Calculated properties

| formula | symmetry | method | elastic constant C46 [GPa] |
|---|---|---|---|
| SrCo3P2 | C2/m | r2SCAN meta-GGA | 4.9 |